Computed values

1. antipolar orthorhombic Hf₀.₅Zr₀.₅O₂ (space group Pbca) in which aluminum substitutes for 6.25% of the cations and hydrogen for 3.12% of the anions, fully relaxed Hf₁₅Zr₁₅Al₂O₆₂H₂ supercell, one special quasi-random structure: DFT (PBEsol) (remark: not checked against measurements) computed band gap (counting any defect levels) 3.75 eV
2. yttrium and tungsten co-doped tetragonal-phase HfO₂ (P42/nmc), at 12.5% and 6.25% of cation sites, respectively, fully relaxed Hf₂₆Y₄W₂O₆₄ supercell, one special quasi-random structure: HSE06 on r2SCAN+rVV10 geometries (remark: not checked against measurements; the tetragonal cell is distorted, and is tetragonal only on average) computed band gap (counting any defect levels) 4.46 eV